Calculated properties

* interstitial O in amorphous In-Ga-Zn oxide (In:Ga:Zn = 5:1:6), at a site where it rests at charge 0 as a peroxide ion, with O bonded to In at 2.20 Å, In at 2.28 Å, In at 2.55 Å, and O bonded to In at 2.23 Å, In at 2.28 Å, Zn at 2.40 Å: r2SCAN meta-GGA (remark: a learned potential made the glass; not checked against measurements, and a related check on crystals missed; one site in one model; includes a lasting rearrangement of the glass) transition level above valence band (0/-2) 0.61 eV
* interstitial vanadium inside the layer in free-standing monolayer 2H-WSe2: rev-vdW-DF2 (remark: the same atoms are lower as another defect; such values missed their lab check) transition level above valence band (+1/0) 0.85 eV, transition level below conduction band (+1/0) 0.75 eV, transition level relative to the vacuum level (+1/0) -4.47 eV, transition level above valence band (0/-1) 1.74 eV, transition level below conduction band (0/-1) -0.14 eV, transition level relative to the vacuum level (0/-1) -3.57 eV
* 4H-silicon carbide in P63mc, #186, complex formed by interstitial fluorine and oxygen replacing carbon, lowest-energy structure taken separately for each charge: HSE06 hybrid DFT (remark: not checked against measurements) transition level above valence band (+1/0) 2.82 eV, pressure coefficient of the transition level's height above the valence band (+1/0) 7 meV/GPa, pressure coefficient of the transition level's depth below the conduction band (+1/0) -5 meV/GPa
* gallium nitride (GaN), nitrogen on the gallium site, spin state with total moment 0 μB for defect charge 0 and 1 μB for defect charge -1, metastable form of the defect at charge 0: HSE06 hybrid DFT transition level above valence band (0/-1) 2.15 eV, transition level below conduction band (0/-1) 1.06 eV